Simulation summary

4H-SiC, doped with 10^20.2 cm⁻³ Al, grown at 1425 °C with anion share 1 by r2SCAN => log₁₀ of the hole density in cm⁻³ 19.77, acceptor ionization energy E_A 0.160 eV, log₁₀(compensating charge density/cm⁻³) 15.58, solute supersaturation Δμ 0.283 eV